Computed values

Formula, System, Method, Remark, Result
amorphous In-Ga-Zn oxide (In:Ga:Zn = 3:1:2), "O atom (neighbours Zn at 1.98 Å (which has 4 O), Ga at 2.01 Å (5 O), In at 2.14 Å (5 O), In at 2.37 Å (4 O); 2.31 Å from the defect) at an O vacancy with one H 4.0 Å away (charge -1; as H on metal; the missing O was bonded to 2 In and 2 Zn; the metals nearest to the vacant site are In at 1.3 Å, In at 1.7 Å, In at 2.8 Å, Zn at 3.8 Å and Ga at 3.8 Å)", LAK on r2SCAN geometries, "such values missed their lab check; a learned potential made the glass; metals trap two of the electrons, and in HSE06 such forms are almost never as stable as charge +1", ¹⁷O quadrupole coupling constant (C_Q) -2.07 MHz; quadrupolar asymmetry parameter η_Q 0.53
amorphous In-Zn oxide (In:Zn = 2:1), "O atom (bonded to 2 In and 2 Zn; 2.79 Å from the defect) at interstitial H (charge -1; as a hydroxyl; nearest metals Zn at 2.4 Å, In at 2.6 Å, In at 2.7 Å, Zn at 2.8 Å and In at 2.9 Å)", r²SCAN, "such values missed their lab check; a learned potential made the glass; it may ionize in a larger cell; metals trap two of the electrons, and in HSE06 such forms are almost never as stable as charge +1; includes a lasting rearrangement of the glass", ¹⁷O quadrupole coupling constant (C_Q) 3.62 MHz; quadrupolar asymmetry parameter η_Q 0.68
a-GaZnO (Ga:Zn = 1:2), "O atom (bonded to 1 Ga and 3 Zn; 3.34 Å from the defect) at an O vacancy (charge 0; the missing O was bonded to 1 Ga and 3 Zn; nearest metals Ga at 1.4 Å, Zn at 2.0 Å, Zn at 2.4 Å, Zn at 2.5 Å and Ga at 3.4 Å)", r²SCAN, such values missed their lab check; a learned potential made the glass; includes a lasting rearrangement of the glass, ¹⁷O quadrupole coupling constant (C_Q) 2.67 MHz; quadrupolar asymmetry parameter η_Q 0.83
amorphous In-Ga-Zn oxide (In:Ga:Zn = 3:1:1), "O atom (bonded to 1 In and 3 Ga; 2.52 Å from the defect) at an O vacancy (charge 0; the missing O was bonded to 1 In and 2 Ga; nearest metals In at 1.4 Å, Ga at 1.8 Å, Ga at 2.3 Å, In at 3.5 Å and In at 3.5 Å)", HSE06 on r2SCAN geometries, "such values missed their lab check; a learned potential made the glass; it may ionize in a larger cell; the sign means little, as η is near 1", ¹⁷O quadrupole coupling constant (C_Q) 2.46 MHz
a-InZnO (In:Zn = 1:3), "O atom (bonded to 1 In and 3 Zn; 3.27 Å from the defect) at interstitial H (charge -1; as a hydroxyl; nearest metals Zn at 2.4 Å, Zn at 2.7 Å, Zn at 2.7 Å, In at 2.8 Å and In at 2.9 Å)", LAK on r2SCAN geometries, "such values missed their lab check; a learned potential made the glass; it may ionize in a larger cell; metals trap two of the electrons, and in HSE06 such forms are almost never as stable as charge +1; includes a lasting rearrangement of the glass", ¹⁷O quadrupole coupling constant (C_Q) 2.16 MHz
amorphous In-Ga oxide (In:Ga = 2:1), "O atom (bonded to 3 In and 1 Ga; 3.66 Å from the defect) at an O vacancy (charge +2; the missing O was bonded to 4 In; nearest metals In at 2.2 Å, In at 2.4 Å, In at 2.6 Å, In at 2.7 Å and In at 3.5 Å)", r²SCAN, such values missed their lab check; a learned potential made the glass, ¹⁷O quadrupole coupling constant (C_Q) 1.85 MHz; quadrupolar asymmetry parameter η_Q 0.82
amorphous InGaZnO4 (cooled at 3 K/ps), "O atom (bonded to 1 In, 1 Ga and 1 Zn; 3.67 Å from the defect) at an O vacancy with one H 2.3 Å away (charge -1; as H on metal; the missing O was bonded to 2 In and 1 Ga; the metals nearest to the vacant site are Ga at 1.4 Å, In at 1.8 Å, In at 2.2 Å, Ga at 3.3 Å and Zn at 3.5 Å)", HSE06 on r2SCAN geometries, "such values missed their lab check; a learned potential made the glass; metals trap two of the electrons, and in HSE06 such forms are almost never as stable as charge +1", ¹⁷O quadrupole coupling constant (C_Q) 5.82 MHz
a-InZnO (In:Zn = 5:1), "O atom (bonded to 3 In and 1 Zn; 3.85 Å from the defect) at interstitial H (charge -1; as H on metal; nearest metals In at 1.8 Å, In at 2.3 Å, In at 2.5 Å, In at 3.1 Å and In at 3.1 Å)", HSE06 on r2SCAN geometries, such values missed their lab check; a learned potential made the glass; usually not the lowest form at this charge; includes a lasting rearrangement of the glass, ¹⁷O quadrupole coupling constant (C_Q) -2.50 MHz
a-InGaO (In:Ga = 1:1), "O atom (bonded to 1 In and 2 Ga; 3.41 Å from the defect) at an O vacancy with one H 2.1 Å away (charge -1; as H on metal; the missing O was bonded to 1 In and 2 Ga; the metals nearest to the vacant site are Ga at 1.4 Å, In at 1.7 Å, Ga at 2.5 Å, Ga at 3.4 Å and Ga at 3.4 Å)", LAK on r2SCAN geometries, "such values missed their lab check; a learned potential made the glass; the structure isn't a minimum in HSE06; metals trap two of the electrons, and in HSE06 such forms are almost never as stable as charge +1", ¹⁷O quadrupole coupling constant (C_Q) 2.76 MHz
non-crystalline In–Ga–Zn oxide with [In]:[Ga]:[Zn] = 2:3:1, "O atom (bonded to 3 Ga; to 3 Ga and 1 Zn without the defect; 2.23 Å from the defect) at an O vacancy (charge 0; the missing O was bonded to 3 In and 1 Ga; nearest metals In at 1.7 Å, In at 2.3 Å, Ga at 2.5 Å, Ga at 2.8 Å and In at 2.8 Å)", HSE06 on r2SCAN geometries, "such values missed their lab check; a learned potential made the glass; the sign means little, as η is near 1", ¹⁷O quadrupole coupling constant (C_Q) 5.31 MHz
amorphous In-Ga-Zn oxide (In:Ga:Zn = 10:1:1), "O atom (bonded to 3 In; 3.36 Å from the defect) at an O vacancy (charge 0; the missing O was bonded to 3 In and 1 Zn; nearest metals In at 2.1 Å, In at 2.1 Å, Zn at 2.6 Å, In at 2.9 Å and Zn at 3.7 Å)", LAK on r2SCAN geometries, such values missed their lab check; a learned potential made the glass, ¹⁷O quadrupole coupling constant (C_Q) 2.89 MHz
non-crystalline In–Ga–Zn oxide with [In]:[Ga]:[Zn] = 2:1:1, "O atom (bonded to 1 In, 1 Ga and 1 Zn; 3.14 Å from the defect) at interstitial H (charge -1; as H on metal; nearest metals In at 1.8 Å, In at 2.7 Å, Zn at 2.8 Å, Zn at 2.9 Å and Zn at 3.5 Å)", LAK on r2SCAN geometries, "such values missed their lab check; a learned potential made the glass; usually not the lowest form at this charge; the sign means little, as η is near 1", ¹⁷O quadrupole coupling constant (C_Q) -4.87 MHz
amorphous Ga-Zn oxide (Ga:Zn = 1:1), "O atom (bonded to 1 Ga and 2 Zn; 2.74 Å from the defect) at interstitial H (charge +1; as a hydroxyl; nearest metals Ga at 2.4 Å, Zn at 2.5 Å, Ga at 2.6 Å, Zn at 3.1 Å and Zn at 3.1 Å)", r²SCAN, such values missed their lab check; a learned potential made the glass; includes a lasting rearrangement of the glass, ¹⁷O quadrupole coupling constant (C_Q) 4.54 MHz; quadrupolar asymmetry parameter η_Q 0.52
a-InGaO (In:Ga = 1:2), "O atom (bonded to 2 In and 1 Ga at 1.83 to 2.18 Å), quenched structure 7, no defects", r²SCAN, such values missed their lab check; a learned potential made the glass, ¹⁷O quadrupole coupling constant (C_Q) 5.55 MHz; quadrupolar asymmetry parameter η_Q 0.47
amorphous In-Ga-Zn oxide (In:Ga:Zn = 3:2:1), "O atom (bonded to 1 In and 2 Ga at 1.84 to 2.21 Å), defect-free, quenched sample 6", r²SCAN, such values missed their lab check; a learned potential made the glass, ¹⁷O quadrupole coupling constant (C_Q) -5.12 MHz; quadrupolar asymmetry parameter η_Q 0.89
a-InGaO (In:Ga = 1:5), "O atom (bonded to 3 Ga; 2.84 Å from the defect) (the lower in coupling of 2 such) at an O vacancy with two H 3.9 and 4.1 Å away (charge 0; as two H on metals; the missing O was bonded to 3 Ga; the metals nearest to the vacant site are Ga at 2.1 Å, Ga at 2.1 Å, Ga at 2.8 Å, Ga at 2.9 Å and Ga at 2.9 Å)", LAK on r2SCAN geometries, such values missed their lab check; a learned potential made the glass; includes a lasting rearrangement of the glass, ¹⁷O quadrupole coupling constant (C_Q) 4.46 MHz
a-GaZnO (Ga:Zn = 1:5), "O atom (bonded to 1 Ga and 2 Zn; to 1 Ga and 3 Zn without the defect; 3.01 Å from the defect) at an O vacancy (charge +2; the missing O was bonded to 2 Ga and 1 Zn; nearest metals Zn at 2.3 Å, Ga at 2.9 Å, Ga at 2.9 Å, Zn at 3.0 Å and Zn at 3.2 Å)", LAK on r2SCAN geometries, such values missed their lab check; a learned potential made the glass; includes a lasting rearrangement of the glass, ¹⁷O quadrupole coupling constant (C_Q) 3.95 MHz
amorphous In-Ga-Zn oxide (In:Ga:Zn = 1:4:1), "O atom (bonded to 2 Ga and 2 Zn at 1.87 to 2.23 Å), defect-free, quenched sample 6", HSE06 on r2SCAN geometries, such values missed their lab check; a learned potential made the glass, ¹⁷O quadrupole coupling constant (C_Q) 4.26 MHz
non-crystalline In–Ga–Zn oxide with [In]:[Ga]:[Zn] = 5:1:3, "O atom (bonded to 3 In and 1 Zn; to 2 In and 1 Zn without the defect; 2.77 Å from the defect) at an O vacancy holding one H (charge +1; as H on metal; the missing O was bonded to 2 In and 2 Zn; nearest metals In at 1.9 Å, Zn at 2.0 Å, Zn at 2.4 Å, In at 2.6 Å and Ga at 3.5 Å)", HSE06 on r2SCAN geometries, such values missed their lab check; a learned potential made the glass, ¹⁷O quadrupole coupling constant (C_Q) 2.15 MHz
non-crystalline In–Ga–Zn oxide with [In]:[Ga]:[Zn] = 1:1:4, "O atom (neighbours Zn at 1.96 Å (which has 4 O), Zn at 1.99 Å (3 O), In at 2.11 Å (5 O), In at 2.46 Å (6 O); 3.05 Å from the defect) at interstitial H (charge -1; as H on metal; nearest metals Zn at 1.6 Å, Zn at 1.7 Å, Ga at 3.0 Å, Ga at 3.1 Å and Zn at 3.6 Å)", HSE06 on r2SCAN geometries, such values missed their lab check; a learned potential made the glass; usually not the lowest form at this charge, ¹⁷O quadrupole coupling constant (C_Q) 1.92 MHz; quadrupolar asymmetry parameter η_Q 0.59
non-crystalline In–Ga–Zn oxide with [In]:[Ga]:[Zn] = 4:2:3, "O atom (bonded to 3 In and 1 Zn; 3.06 Å from the defect) at an O vacancy (charge +2; the missing O was bonded to 2 In, 1 Ga and 1 Zn; nearest metals In at 2.1 Å, Zn at 2.3 Å, Ga at 2.5 Å, In at 2.7 Å and In at 3.4 Å)", HSE06 on r2SCAN geometries, such values missed their lab check; a learned potential made the glass, ¹⁷O quadrupole coupling constant (C_Q) 2.51 MHz
a-InZnO (In:Zn = 1:2), "O atom (bonded to 2 In and 2 Zn; 3.36 Å from the defect) at interstitial H (charge -1; as a hydroxyl; nearest metals Zn at 2.5 Å, In at 2.8 Å, Zn at 2.9 Å, Zn at 3.1 Å and In at 3.1 Å)", r²SCAN, "such values missed their lab check; a learned potential made the glass; it may ionize in a larger cell; metals trap two of the electrons, and in HSE06 such forms are almost never as stable as charge +1", ¹⁷O quadrupole coupling constant (C_Q) 4.63 MHz; quadrupolar asymmetry parameter η_Q 0.19
a-GaZnO (Ga:Zn = 5:1), "O atom (bonded to 3 Ga; 3.64 Å from the defect) at an O vacancy (charge +2; the missing O was bonded to 3 Ga; nearest metals Ga at 1.9 Å, Ga at 2.6 Å, Ga at 2.8 Å, Ga at 3.0 Å and Ga at 3.0 Å)", LAK on r2SCAN geometries, such values missed their lab check; a learned potential made the glass; includes a lasting rearrangement of the glass, ¹⁷O quadrupole coupling constant (C_Q) 5.60 MHz
amorphous In-Zn oxide (In:Zn = 1:1), "O atom (bonded to 3 In; 3.24 Å from the defect) at an O vacancy (charge 0; the missing O was bonded to 4 In; nearest metals In at 1.4 Å, In at 2.0 Å, In at 2.4 Å, In at 2.5 Å and Zn at 3.3 Å)", r²SCAN, such values missed their lab check; a learned potential made the glass, ¹⁷O quadrupole coupling constant (C_Q) 4.00 MHz; quadrupolar asymmetry parameter η_Q 0.29
a-GaZnO (Ga:Zn = 2:1), "O atom (bonded to 2 Ga and 1 Zn at 1.81 to 1.92 Å), quenched structure 5, no defects", r²SCAN, such values missed their lab check; a learned potential made the glass, ¹⁷O quadrupole coupling constant (C_Q) 5.30 MHz; quadrupolar asymmetry parameter η_Q 0.41
non-crystalline In–Ga–Zn oxide with [In]:[Ga]:[Zn] = 1:1:2, "O atom (bonded to 1 In, 1 Ga and 1 Zn; 3.07 Å from the defect) at an O vacancy (charge 0; the missing O was bonded to 1 In and 2 Zn; nearest metals Zn at 1.6 Å, Zn at 1.6 Å, In at 2.1 Å, Zn at 2.8 Å and In at 3.0 Å)", HSE06 on r2SCAN geometries, such values missed their lab check; a learned potential made the glass, ¹⁷O quadrupole coupling constant (C_Q) 5.21 MHz
amorphous form of Ga2O3, "O atom (bonded to 4 Ga at 1.85 to 2.16 Å), quenched structure 5, no defects", HSE06 on r2SCAN geometries, "such values missed their lab check; a learned potential made the glass; the sign means little, as η is near 1", ¹⁷O quadrupole coupling constant (C_Q) 2.41 MHz
non-crystalline In–Ga–Zn oxide with [In]:[Ga]:[Zn] = 4:1:1, "O atom (bonded to 3 In and 1 Ga; 3.29 Å from the defect) at an O vacancy holding one H (charge +1; as H on metal; the missing O was bonded to 3 In and 1 Zn; nearest metals In at 2.2 Å, In at 2.3 Å, Zn at 2.5 Å, In at 2.6 Å and Ga at 3.3 Å)", HSE06 on r2SCAN geometries, "such values missed their lab check; a learned potential made the glass; the sign means little, as η is near 1", ¹⁷O quadrupole coupling constant (C_Q) 2.18 MHz
non-crystalline In–Ga–Zn oxide with [In]:[Ga]:[Zn] = 5:1:6, "O atom (bonded to 2 In and 2 Zn; to 1 In and 3 Zn without the defect; 2.60 Å from the defect) at interstitial H (charge -1; as H on metal; nearest metals Zn at 1.7 Å, Zn at 1.9 Å, In at 2.3 Å, Zn at 2.5 Å and Zn at 3.1 Å)", HSE06 on r2SCAN geometries, "such values missed their lab check; a learned potential made the glass; usually not the lowest form at this charge; includes a lasting rearrangement of the glass; the sign means little, as η is near 1", ¹⁷O quadrupole coupling constant (C_Q) 2.21 MHz
amorphous In-Ga-Zn oxide (In:Ga:Zn = 1:2:1), "O atom (bonded to 1 In and 3 Zn; 3.69 Å from the defect) at an O vacancy (charge +2; the missing O was bonded to 2 In, 1 Ga and 1 Zn; nearest metals In at 2.3 Å, In at 2.5 Å, Ga at 2.5 Å, Zn at 2.5 Å and In at 3.3 Å)", LAK on r2SCAN geometries, such values missed their lab check; a learned potential made the glass, ¹⁷O quadrupole coupling constant (C_Q) -2.12 MHz
a-InGaO (In:Ga = 3:1), "O atom (bonded to 3 In and 1 Ga; 3.41 Å from the defect) at interstitial H (charge +1; as a hydroxyl; nearest metals Ga at 2.4 Å, In at 2.6 Å, In at 2.7 Å, In at 3.4 Å and In at 3.6 Å)", LAK on r2SCAN geometries, such values missed their lab check; a learned potential made the glass, ¹⁷O quadrupole coupling constant (C_Q) -1.57 MHz